Computed values

Compound & Case & Method & Remark & Segregation energy relative to the middle of the film (negative if favorable) [eV per N] \\
\hline
a free-standing (001) film of 6 cation layers cut from monoclinic (P21/c) ZrO2 & 2×1 cell, bare, doped with 2 N for O and 1 O vacancy per 54 Å² cell, dopants in the outermost cation layer & r2SCAN on r2SCAN+rVV10 geometries & the same calculation in r2SCAN+rVV10 missed its lab check; the doped film is only metastable with the dopants in the middle & -0.521 \\